Computed values

r²SCAN+rVV10 gives monoclinic RbCeP₂S₆ (P2₁/c) a calculated Eg^dir of 0.97 eV.

hybrid DFT (HSE06) gives tetragonal KBa₂LaF₈ (I4̄m2) a calculated Eg^dir of 8.93 eV and a calculated E_gap with SO coupling of 8.84 eV.

DFT (r2SCAN) predicts that orthorhombic Sc₃IrGe₃ (Cmcm) has a real permittivity ε′ at 633 nm of 4.3 and an imaginary part of the dielectric constant at a wavelength of 633 nm of 15.

DFT (r2SCAN) predicts that orthorhombic Ce₃RhPt₂InPb₂ (Amm2) has a density of states at the Fermi energy including spin-orbit interaction of 1.08 per eV per atom.

DFT (r2SCAN) gives monoclinic Sc₃Re₂Si₄ (C2/c) a ΔHf of -0.75 eV/atom.

hybrid DFT (HSE06) predicts that monoclinic Hg₃HfSe₂Cl₆ (P2₁/c) has a calculated Eg^dir of 4.01 eV, a calculated E_gap with SO coupling of 3.98 eV and a calculated Eg^dir (with SOC) of 4.02 eV.

r²SCAN+rVV10 gives monoclinic gallium monotelluride (C2/m) an occupied Te 5p band center relative to the valence band maximum of -2.86 eV.

DFT (r2SCAN) predicts that monoclinic Ni₃P₂ (C2/m) has a 46 component of the elastic stiffness tensor in Voigt notation of -9.1 GPa.

DFT (r2SCAN) predicts that RuTa3S6 (P6322) has a density of states at the Fermi level of 0.36 per eV per atom.

DFT (r2SCAN) gives rhombohedral NaRa₃PdO₆ (R3̄c) a magnetic moment of 0.09 μB/atom.

DFT (r2SCAN) predicts that triclinic MnPd₃Au₆ (P1̄) has a calculated E_gap with SO coupling of 0.00 eV.

DFT (r2SCAN) gives orthorhombic Nb₄Zn (Fmmm) a perceptual lightness L* of 81, a color coordinate a* of 1, a CIELAB b* (+ yellow, − blue) of 5 and a C* (CIELAB color) of 5.